Compound; Symmetry; System; Functional; Remark; Surface energy [J/m²]
W4VSi10; Fmmm, no. 69; (010) surface, 7.8 Å thick; HISS; doubtful: it includes the strain energy of another functional's geometry; 2.9
Pd5Rh; P4/mmm, no. 123; (101) surface, 10.6 Å thick; LDA; doubtful: it includes the strain energy of another functional's geometry; 2.3
AlZn2Ba; R3m, no. 160; (11-20) surface, 6.5 Å thick; MACE-MPA-0 (machine-learned potential); -; 0.6
In2MgSr3; P4/mmm, no. 123; (110) surface, 8.6 Å thick; N12; doubtful: it includes the strain energy of another functional's geometry; 0.6
Nb2ZrC3; Immm, no. 71; (010) surface, 9.0 Å thick; PBEsol; -; 1.6
Bi6Y5La; C2/m, no. 12; (010) surface, 20.0 Å thick; HISS; doubtful: it includes the strain energy of another functional's geometry; 1.1
beta-Cu4Ti; -; (001) surface, 19.2 Å thick; r2SCAN; -; 2.0
V2Ca2O7; C2/m, no. 12; (110) surface, 11.2 Å thick; PBEsol; -; 0.5